Computed values

| Compound | Case | Functional | Remark | min. E_seg, E(most stable segregation site) − E(most stable site in bulk Cu) [eV] |
|---|---|---|---|---|
| fcc Cu Σ13 (431)[1̄11] symmetric tilt GB with Cl at the boundary | areal solute density 1.02 atoms/nm² | DFT-PBEsol | the same calculation in r2SCAN missed its lab check | -1.12 |